Calculated properties

Crystal	Symmetry	Case	Method	Formation energy [eV atom⁻¹]
orthorhombic CsCuO2	Cmcm, orthorhombic	no spin	r2SCAN meta-GGA	-1.14
tetragonal PaNS	P4/nmm, tetragonal	no spin	r2SCAN+rVV10	-2.17
tetragonal BeIn2Te4	I-4, tetragonal	-	optB88-vdW	-0.33
tetragonal CsAgClF2	I4/mcm, tetragonal	-	r2SCAN meta-GGA	-1.78
Th2ZrO6	Immm	-	r2SCAN meta-GGA	-3.95
orthorhombic KNaFeO(PO4)	Pbcm, orthorhombic	-	r2SCAN meta-GGA	-2.21
rhombohedral InAsF6	R-3m, rhombohedral	-	r2SCAN meta-GGA	-2.26
TcGaGe	I4mm	-	r2SCAN meta-GGA	-0.26
monoclinic Gd2RuGe2	C2/m, monoclinic	-	r2SCAN meta-GGA	-0.82
orthorhombic Cs2Ag2ZrTe4	C222, orthorhombic	-	r2SCAN meta-GGA	-0.96
Mn2GeRuO6	R3	-	r2SCAN meta-GGA	-1.69
tetragonal PbCu2O4	I41/a, tetragonal	-	r2SCANh	-0.84
tetragonal BaMn2SiP	P4/mmm, tetragonal	-	r2SCAN meta-GGA	-0.68
(P3N3Br2Cl4)(Br2)	Cm	-	r2SCAN+D4	-0.53
triclinic Os3Sb2As4	P-1, triclinic	no spin	r2SCAN meta-GGA	-0.16
monoclinic Ba3Cr2O8 (barium chromate(V))	C2, monoclinic	-	r2SCAN+U+rVV10	-2.69